Within r²SCAN, Mo7Co6 in R-3m is found to have an atomic volume of 12.9 Å³ per atom.